Computed values

With r2SCAN, we obtain for SrAu2InGa (I-4m2) a quadrupole coupling size (In) of 104 MHz, a highest NQR line (In) of 17.4 MHz, a field gradient Vzz (Ga) of -2.26 ×10²¹ V/m², a field gradient's asymmetry (Ga) of 0.00, a quadrupole coupling size (Ga) of 9.35 MHz and a highest NQR line (Ga) of 4.68 MHz.
Calculations on RaPdTeO6 (No. 149) with r2SCAN yield a quadrupole coupling size (O) of 7.73 MHz and a highest NQR line (O) of 2.16 MHz.
Calculations on La2Ir3ZnAl4 (P-4m2) with r2SCAN yield a quadrupole coupling size (Zn) of 2.30 MHz and a highest NQR line (Zn) of 0.690 MHz.
Calculations on SrLaIn2 (No. 47) with r2SCAN yield a quadrupole coupling size (La) of 34.4 MHz, a highest NQR line (La) of 6.64 MHz, a field gradient Vzz (In) of -14.6 ×10²¹ V/m², a field gradient's asymmetry (In) of 0.07, a quadrupole coupling size (In) of 272 MHz and a highest NQR line (In) of 45.4 MHz.
Calculations on TlSnVBr6 (No. 149) with r2SCAN+U+rVV10 yield a quadrupole coupling size (V) of 0.073 MHz, a highest NQR line (V) of 0.016 MHz, a field gradient Vzz (Br) of -21.7 ×10²¹ V/m², a field gradient's asymmetry (Br) of 0.66, a quadrupole coupling size (Br) of 162 MHz and a highest NQR line (Br) of 86.7 MHz.
Calculations on Ca2ZrPd9 (No. 123) with r2SCAN yield a quadrupole coupling size (Zr) of 0.469 MHz and a highest NQR line (Zr) of 0.141 MHz.
With r2SCAN, we obtain for BaTiIr (P4/nmm) a quadrupole coupling size (Ti) of 14.8 MHz and a highest NQR line (Ti) of 3.17 MHz.
Calculations on NaGaMo2O8 (No. 15) with r2SCAN yield a quadrupole coupling size (Ga) of 11.4 MHz, a highest NQR line (Ga) of 5.74 MHz, a field gradient Vzz (Mo) of 4.98 ×10²¹ V/m², a field gradient's asymmetry (Mo) of 0.41, a quadrupole coupling size (Mo) of 2.65 MHz and a highest NQR line (Mo) of 0.770 MHz.